Simulation summary

Calculations on the reaction chd* → cyclo[CH2CHCHCHCHCH]* + H* on W(110) (chd: 1,3-cyclohexadiene) with rev-vdW-DF2 (remark: not checked against measurements) yield a ΔE$_{rxn}$ (species adsorbed separately) of -0.61 eV.
With rev-vdW-DF2, we obtain for the decomposition of surface-bound CH$_{3}$CH to surface-bound CH$_{2}$CH and hydrogen adatom on Mo(111) (remark: not checked against measurements) a ΔE$_{rxn}$ (species adsorbed separately) of -0.43 eV.
Calculations on the reaction Al(C2H5)2F* → Al(C2H5)F* + C2H5* on Al/Rh-terminated RhAl(110) with rev-vdW-DF2 (remark: this method puts whole depositions too far uphill) yield a ΔE$_{rxn}$ (species adsorbed separately) of -0.10 eV.
Calculations on the dissociation of adsorbed AlH(CH$_{3}$)$_{2}$Br into adsorbed AlH(CH$_{3}$)Br and CH$_{3}$ on the Al-terminated Al$_{3}$Ta(110) surface with r²SCAN+rVV10//rev-vdW-DF2 (remark: this method puts whole depositions too far uphill) yield a ΔE$_{rxn}$ (species adsorbed separately) of -0.43 eV.
Calculations on the reaction Ru(MeCp)2* + O* → Ru(cyclo[C(CH2)CHCHCHCH])(MeCp)* + OH* on Ru(0001) with RPBE//rev-vdW-DF2 (remark: this method puts whole depositions too far uphill) yield a ΔE$_{rxn}$ (species adsorbed separately) of -0.30 eV.
With optB88-vdW//rev-vdW-DF2, we obtain for the reaction NiO(Cp)* → Ni(Cp)* + O* on Ni(111) (remark: this method puts whole depositions too far uphill) a ΔE$_{rxn}$ (species adsorbed separately) of -0.14 eV.
With RPBE//rev-vdW-DF2, we obtain for the reaction NH2N* → NH2* + N* on N/Ti-terminated TiN(100) (remark: not checked against measurements) a ΔE$_{rxn}$ (species adsorbed separately) of -0.36 eV.
With rev-vdW-DF2 on r²SCAN+rVV10 geometries, we obtain for the reaction Si-O + H2O → Si-OH + H-O of one molecule with one Si-O bond in amorphous-phase MgSiO$_{3}$ (one representative site, d(Si–O) = 1.62 Å, ∠Si–O–Si = 122°, attacked Si bound to 4 O, leaving O to 2 Si) (remark: the same calculation in r2SCAN+rVV10 missed its lab check on reaction energies; a learned potential made the glass; other bonds change too; the search is unsure in glasses with a metal; the attacked bond doesn't fully break) a Δ$_{r}$E relative to the infinitely separated molecule and glass, negative if exoergic of 0.71 eV.
With RPBE//rev-vdW-DF2, we obtain for the reaction Ir(acac)2* + O* → Ir(acac)* + CH3C(O)2CHC(CH3)O* on Ir(211) (acac: acetylacetonate) (remark: this method puts whole depositions too far uphill) a ΔE$_{rxn}$ (species adsorbed separately) of 0.60 eV.
With r²SCAN+rVV10, we obtain for the reaction SiH2Cl2(g) → SiH2Cl* + Cl* (dissociative adsorption; SiH2Cl goes to the Si atom and Cl to the Sb atom) at the two atoms of one dimer (bare Si and bare Sb) on otherwise hydrogen-covered silicon (001)-(2×1) surface (A = 2.36 nm² per surface cell) (remark: not checked against measurements; other bonds change too; the surface rearranged as it relaxed) a reaction energy relative to the separated reactants of -0.05 eV.
With rev-vdW-DF2, we obtain for the decomposition of surface-bound CH$_{3}$NC to surface-bound CH$_{2}$NC and hydrogen adatom on Cu(111) (remark: not checked against measurements) a ΔE$_{rxn}$ (species adsorbed separately) of 0.81 eV.
Calculations on the CH$_{3}$NH$_{2}$* fragmentation step giving CH$_{3}$* + NH$_{2}$* on a CoAl(110) slab with an Al/Co mixed termination with optB88-vdW//rev-vdW-DF2 (remark: not checked against measurements) yield a ΔE$_{rxn}$ (species adsorbed separately) of -0.36 eV.
Calculations on the reaction Ni(dmap)2* + H* → Ni(dmap)* + Hdmap* on Ni-terminated δ-Ni2Si(100) (axes b < a < c) (Hdmap: 1-dimethylamino-2-propanol, dmap: 1-dimethylamino-2-propoxide) with r²SCAN+rVV10//rev-vdW-DF2 (remark: this method puts whole depositions too far uphill) yield a ΔE$_{rxn}$ (species adsorbed separately) of -1.26 eV.
With rev-vdW-DF2, we obtain for the reaction Ti(N(CH3)2)3(Cp)* → Ti(N(CH3)2)3* + (Cp)* on Al-terminated Al3Ti(110) (remark: this method puts whole depositions too far uphill) a ΔE$_{rxn}$ (species adsorbed separately) of -0.91 eV.
Calculations on the surface reaction AlO_ad → Al_ad + O_ad on the Al termination of RuAl(100) with RPBE//rev-vdW-DF2 (remark: this method puts whole depositions too far uphill) yield a ΔE$_{rxn}$ (species adsorbed separately) of 0.70 eV.
With r²SCAN+rVV10, we obtain for the reaction Si-N + NH3 → Si-NH2 + H-N of one molecule with one Si-N bond in amorphous-phase Si$_{4}$O$_{5}$N$_{2}$ (one typical bond, r = 1.71 Å, θ(Si–N–Si) = 113°/129° to it, nearest neighbors of attacked Si: 4 N, of leaving N: 3 Si) (remark: this method missed its lab check on reaction energies; a learned potential made the glass; other bonds change too; the attacked bond doesn't fully break) a Δ$_{r}$E relative to the infinitely separated molecule and glass, negative if exoergic of 2.05 eV.
With HSE06-D3(BJ)//r²SCAN+rVV10, we obtain for the etch step (*Si)SiHCl2 + H(g) → *Si• + SiH2Cl2(g) (H• breaking the last Si-Si back bond) on Si(111) with one H on each top Si atom (surface area of 1.15 nm² per cell) (remark: not checked against measurements) a ΔE$_{rxn}$ (separated reactants → separated products) of -0.67 eV, a ΔE from separated reactants to adsorbed products, prior to desorption of -1.10 eV and a desorption energy of the product molecule of 0.43 eV.
With r²SCAN+rVV10//rev-vdW-DF2, we obtain for CH_ad → C$_{ad}$ + H_ad on Al/Ni-terminated NiAl(110) (remark: not checked against measurements) a ΔE$_{rxn}$ (species adsorbed separately) of 0.14 eV.
With optB88-vdW//rev-vdW-DF2, we obtain for c-[CCCH$_{2}$CHCHCCH$_{2}$CH]* + O* → c-[CCCH$_{2}$CHCHCCHCH]* + OH* on Rh(111) (remark: not checked against measurements) a ΔE$_{rxn}$ (species adsorbed separately) of 0.07 eV.
Calculations on the reaction N-H* + MoF6 → N-MoF5* + HF on (3 NH$_{2}$ + 1 NH$_{3}$) per 4 top Al atoms on AlN(0001) (A = 1.00 nm² per cell) with r²SCAN+rVV10 (remark: not checked against measurements; other bonds change too; the polar slab has an unscreened field) yield a reaction energy from the separated reactants to the adsorbed products of -1.58 eV, a ΔE$_{rxn}$ (separated reactants → separated products) of -0.94 eV and a desorption energy E$_{des}$ of the gas-phase product of 0.64 eV.
With ωB97M-V//r²SCAN+rVV10, we obtain for the reaction N-H* + Ru(EtCp)(NC4H4) → N-Ru(NC4H4)* + EtCpH (Ru(EtCp)(NC4H4) = (ethylcyclopentadienyl)(pyrrolyl)ruthenium) on amorphous Si$_{3}$N$_{4}$ surface with 4.3 NH$_{2}$ nm⁻² and 4.3 NH nm⁻² (A = 1.16 nm² per cell) (remark: not checked against measurements; a structure isn't fully relaxed; its edge-sharing tetrahedra may be unusually reactive; one patch of a glass that a learned potential made; the slab has a lower form) a ΔE$_{rxn}$ (separated reactants → separated products) of 2.95 eV and a desorption energy E$_{des}$ of the gas-phase product of 1.72 eV.
With rev-vdW-DF2//r²SCAN+rVV10, we obtain for the reaction Ge-H* + BuSH → Ge-SBu* + H2 (BuSH = butanethiol) on hydrogen-passivated Si$_{0.5}$Ge$_{0.5}$(100)-(2×1) surface with a single H on every dimer atom (A = 1.22 nm² per cell) (remark: not checked against measurements; one random arrangement of the alloy) a reaction energy from the separated reactants to the adsorbed products of -0.66 eV, a ΔE$_{rxn}$ (separated reactants → separated products) of -0.62 eV and a desorption energy E$_{des}$ of the gas-phase product of 0.04 eV.
Calculations on the reaction O-[C3H7Cl2Si]* + Hf(NMe2)4 → O-Hf(NMe2)3* + [C3H7Cl2Si]NMe2* (Hf(NMe2)4 = tetrakis(dimethylamido)hafnium) at a full inhibitor layer of trichloro(propyl)silane (bound by Si(nPr)Cl3 + H* → SiC3H7Cl2* + HCl; 2.5 per nm²), less one molecule per cell, on a-HfO$_{2}$ slab with 6.7 surface OH per nm² (A = 1.19 nm² per cell) with r²SCAN+rVV10 (remark: not checked against measurements; one patch of a glass that a learned potential made) yield a reaction energy from the separated reactants to the adsorbed products of -0.92 eV.
Calculations on the reaction ZrI2* → ZrI* + I* on Si-terminated ZrSi2(021) (axes c < a < b) with optB88-vdW//rev-vdW-DF2 (remark: this method puts whole depositions too far uphill) yield a ΔE$_{rxn}$ (species adsorbed separately) of 0.06 eV.
Calculations on the reaction Al(iBu)3 → AlC8H18* + C4H9* (Al(iBu)3 = triisobutylaluminium) on a-SiO$_{2}$ slab with 4.1 surface OH per nm² (A = 1.45 nm² per cell) with HSE06-D3(BJ)//r²SCAN+rVV10 (remark: not checked against measurements; one patch of a glass that a learned potential made; the slab has a lower form) yield an energy of the adsorbed products relative to the separated reactants, with surface annealing of -2.05 eV.
With ωB97M-V//r²SCAN+rVV10, we obtain for the reaction CHO2* + H* → H2 + CO2* at a full inhibitor layer of HCOOH (bound by HCOOH + OH* → CHO2* + H2O; 4.5 per nm²) on amorphous Al2O3 with 7.2 OH per nm² (1.11 nm² cell) (remark: r2SCAN+rVV10 missed its lab check on layers' densities and losses; a product that is written as adsorbed lies loose; one patch of a glass that a learned potential made; other bonds change too; the gaseous product is hardly bound there; the initial surface has a lower form; the slab has a lower form) a ΔE$_{r}$ (products adsorbed on the surface) of 1.09 eV.
With r²SCAN+rVV10//rev-vdW-DF2, we obtain for the decomposition Al(CH$_{3}$)$_{2}$BrCl* → Al(CH$_{3}$)$_{2}$Br* + Cl* over Al-terminated γ-TiAl(110) (remark: this method puts whole depositions too far uphill; the slab's lower magnetic state isn't used) a ΔE$_{rxn}$ (species adsorbed separately) of -0.11 eV.
With optB88-vdW//rev-vdW-DF2, we obtain for the reaction MoO2Br* → MoOBr* + O* on Si-terminated tetragonal MoSi2(112) (remark: this method puts whole depositions too far uphill; the surface itself rearranges) a ΔE$_{rxn}$ (species adsorbed separately) of -0.13 eV.
Calculations on the reaction B-O + NH3 → B-NH2 + H-O of one molecule with one B-O bond in borophosphosilicate glass with a 3:2:14 molar ratio of boron to phosphorus to silicon (model composition Si$_{28}$B$_{6}$P$_{4}$O$_{75}$) (local environment of one typical 1.36 Å bond: 3 O around the attacked B, 1 B and 1 Si around the departing O, with a 127° bond angle at the latter) with PBE0-D3(BJ) on r²SCAN+rVV10 geometries (remark: the same calculation in r2SCAN+rVV10 missed its lab check on reaction energies; the glass is a bond-switching model) yield a Δ$_{r}$E relative to the infinitely separated molecule and glass, negative if exoergic of 0.00 eV.
With r²SCAN+rVV10, we obtain for the reaction Si-C + H2 → Si-H + H-C of one molecule with one Si-C bond in a-SiOCN (11 at.% H, Si$_{40}$O$_{40}$N$_{18}$C$_{10}$H$_{14}$ supercell) (arithmetic mean across 3 typical bonds) (remark: this method missed its lab check on reaction energies; the glass is a bond-switching model) a Δ$_{r}$E relative to the infinitely separated molecule and glass, negative if exoergic of 1.16 eV.
With r²SCAN+rVV10//rev-vdW-DF2, we obtain for the dissociation of adsorbed CH$_{2}$C(CH$_{2}$)N into adsorbed CH$_{2}$CN and CH$_{2}$ on the Si-terminated NiSi$_{2}$(111) surface (remark: not checked against measurements) a ΔE$_{rxn}$ (species adsorbed separately) of 1.29 eV.
With r²SCAN+rVV10, we obtain for the reaction O-H* + MoO2(acac)2 → O-MoO(OH)(acac)2* (MoO2(acac)2 = bis(acetylacetonato)dioxomolybdenum) on amorphous MoO$_{3}$ with 4.1 OH/nm² (model of the native oxide on Mo) (A = 1.46 nm² per cell) (remark: not checked against measurements; one patch of a glass that a learned potential made) a reaction energy from the separated reactants to the adsorbed products of -0.77 eV.